crystal	space group	system	functional	remark	result	experiment
CoFe	P-6m2, hexagonal	-	DFT-PBE	doubtful	largest atomic spin magnetic moment 0.110 μB	CoFe (Pm-3m): ordered moment = 2.9 μB (for Fe, ordered alloy, neutron diffraction and magnetometer)
4H-SnS2	P6_3mc, hexagonal	2D sheet, 3 monolayers	PBE+D3(BJ)	-	average distance from each atom to its closest neighbor 2.586 Å; thickness t measured between outermost atomic centres 14.66 Å; average interlayer spacing 5.846 Å	-
ZrTiS2Se2	P3m1	neutral S vacancy (next to 3 Ti), under -3% of biaxial strain in the (0001) plane, 24-atom cell, from the pure elements	SevenNet-l3i5+D3(BJ) (machine-learned potential)	-	formation enthalpy 2.93 eV	-
pyrite-type IrO2	-	Ga_Ir, 1 of 8 replaced	DFT-r2SCAN	-	substitutional energy -2.16 eV	-
In3GaPSb2As	Pmm2, orthorhombic	-	PET-OMAD-S (machine-learned potential)	-	cell volume per atom 29.0 Å³ per atom	-
WMoPt2	Pmm2	Au substituting for Pt (site 1 of 2), 12.5% Au	DFT-PBEsol	-	lattice parameter a 2.735 Å; cell length b 4.475 Å; c-axis length 4.927 Å; mean dopant-site bond length (CN = 12) 2.794 Å; ΔV/V (per-atom volumes) 0.795 %	-
InGaNAs	R3m, rhombohedral	-	DFT-PBEsol	-	E_form 0.16 eV atom⁻¹	-
Ge2SiC (11-20) surface	P3m1, trigonal	5.2 Å thin film	DFT-PBEsol	doubtful	DOS within ~0.2 eV of EF 0.198 states/eV per atom	-